First-principles data

hydroxylated monoclinic HfO2(001), with 7.6 bridging OH per nm², then modified (OH replaced by Br: 0.9 per nm²), recoil ejection of Br from the surface, PKA: outermost Br with 1 Br–Hf bond to the surface, direction: outward normal, cell: 1.06 nm², temperature: 0 K / r2SCAN molecular dynamics (remark: not checked against measurements) / estimated final outward KE of ejected Br following a recoil of 6.083 eV: 0.41 eV / estimated final outward KE of ejected Br following a recoil of 7.584 eV: 1.90 eV